Computed values

When the recoil ejection of MgF2 from the surface of (100) surface of MgO, initially bare, where 0.7 O per nm² are each replaced by 2 F (Mg at z_top − 1.41 Å (z_top = highest atom), MgF2 kicked as one unit along the outward normal with its shared ligands, bonded to the surface via 4 Mg-O and 5 F-Mg, A = 1.41 nm², T = 0 K, 11.7 eV recoil, single trajectory) is calculated with r2SCAN molecular dynamics, the upward displacement of the MgF2 after 110.67 fs is 3.51 angstrom.